Within r2SCAN with a full core hole, an O atom (neighbours Ga at 1.83 Å (which has 4 O), Zn at 2.13 Å (6 O), In at 2.23 Å (5 O), In at 2.29 Å (6 O)) in a-InGaZnO (In:Ga:Zn = 3:2:1) (sample 5, generated by quenching, no defect introduced, smeared by 1 eV, energy axis anchored to the peak position measured for ZnO) (remark: such values missed their lab check; a learned potential made the glass) is found to have a leading-edge position of the O K-edge XAS at σ_abs = 0.25 Mb of 532.05 eV, a center of gravity of the O K-edge absorption from 528 to 548 eV of 538.31 eV, a photon energy of the 1st of 3 absorption maxima at the oxygen K edge of 533.8 eV, a hν at the 2nd of 3 O K-edge absorption maxima of 535.2 eV and an O K-edge absorption peak energy (3rd of 3 peaks) of 536.7 eV. Within r2SCAN with half a core hole, an O atom (neighbours Zn at 1.94 Å (which has 4 O), Zn at 2.03 Å (4 O), Zn at 2.11 Å (4 O), In at 2.13 Å (6 O); 3.46 Å from the defect) at an O vacancy (charge +2; the missing O was bonded to 2 In and 2 Zn; nearest metals Zn at 2.1 Å, In at 2.2 Å, In at 2.3 Å, Zn at 2.5 Å and Ga at 2.7 Å) in a-InGaZnO4 cooled at a rate of 3 × 10¹² K/s (broadened by 1 eV, energy scale aligned to the experimental peak of ZnO) (remark: such values missed their lab check; a learned potential made the glass; includes a lasting rearrangement of the glass) is found to have a leading-edge position of the O K-edge XAS at σ_abs = 0.25 Mb of 531.96 eV, a center of gravity of the O K-edge absorption from 528 to 548 eV of 538.62 eV, a photon energy of the 1st of 4 absorption maxima at the oxygen K edge of 534.0 eV, a hν at the 2nd of 4 O K-edge absorption maxima of 536.3 eV, an O K-edge absorption peak energy (3rd of 4 peaks) of 542.6 eV and a photon energy of the 4th of 4 absorption maxima at the oxygen K edge of 544.8 eV.